DFT results

r2SCAN meta-GGA predicts that a neutral As vacancy (next to 1 Ga and 3 In) in In5Ga2P4As3 [Cm] (42-atom cell, from the pure elements) (remark: doubtful) has a formation energy of 2.76 eV.
N12 predicts that V_Se⁰ (site 4 of 4) in Zn3SSe2 [Cm] (36-atom cell, from the pure elements) (remark: doubtful: it includes the strain energy of another functional's geometry) has a formation energy of 3.62 eV.
DFT (PBEsol) gives a neutral Si-on-Zn antisite in BaZn2Si2 [I4/mmm] (25-atom cell, from the pure elements) a formation energy of 0.70 eV.
optPBE-vdW gives V_Si⁰ in Mg2Ir2Si [P4/mbm] (40-atom cell, from the pure elements) (remark: doubtful: it includes the strain energy of another functional's geometry) a formation energy of 1.78 eV.
r2SCAN meta-GGA gives a neutral Mo-on-Cr antisite in Mo2CrMn3 [R-3m] (24-atom cell, from the pure elements) a formation energy of 0.48 eV.
AM05 predicts that V_As⁰ (site 1 of 3) in InAl5N3As3 [Cm] (36-atom cell, from the pure elements) (remark: doubtful: it includes the strain energy of another functional's geometry) has a formation energy of 1.47 eV.
HSE06 hybrid DFT predicts that H_i⁰ in Si11C3 [Cm] (42-atom cell, C-rich) (remark: doubtful: it includes the strain energy of another functional's geometry) has a formation energy of 0.27 eV.
r²SCAN+SOC predicts that Sn_Cu⁰ (site 3 of 3) in NiAu4Cu3Sn4 [Pmmm] (24-atom cell, from the pure elements) (remark: doubtful: it includes the strain energy of another functional's geometry) has a formation energy of 1.27 eV.
HSE06 hybrid DFT predicts that Ni_Pt⁰ (next to 3 In, 4 La, 1 Ni and 3 Pt) in La2Pt3NiIn2 [P3m1] (32-atom cell, from the pure elements) (remark: doubtful: it includes the strain energy of another functional's geometry) has a formation energy of 1.35 eV.
optB88-vdW predicts that Vac_Ir⁰ in VWIr2 [P4/mmm] (32-atom cell, from the pure elements) (remark: doubtful: it includes the strain energy of another functional's geometry) has a formation energy of 3.31 eV.
DFT (PBEsol) predicts that V_Zr⁰ in ScZr2Zn3 [P4/mmm] (24-atom cell, from the pure elements) has a formation energy of 2.24 eV.
optB86b-vdW gives V_O⁰ (next to 2 Ge) in Sr2GeO4 [I4/mmm] (35-atom cell, from the pure elements) (remark: doubtful: it includes the strain energy of another functional's geometry) a formation energy of 4.81 eV.
DFT (PBEsol) predicts that a neutral O vacancy (site 2 of 3) in Lu2TiO5 [C2/c] (32-atom cell, from the pure elements) has a formation energy of 6.22 eV.
vdW-DF-cx predicts that a neutral Hf-on-Nb antisite in HfNbTe4 [P-3m1] (24-atom cell, from the pure elements) (remark: doubtful: it includes the strain energy of another functional's geometry) has a formation energy of -1.23 eV.
r²SCAN+D3(BJ)-ATM predicts that In_Se⁰ (next to 3 Bi and 3 In) in In2Bi2Se5 [P-3m1] (36-atom cell, from the pure elements) has a formation energy of 1.62 eV.
DFT (PBEsol) gives Ti_i⁰ in Ti5Pd [P4/mmm] (24-atom cell, Ti-rich) a formation energy of 2.92 eV.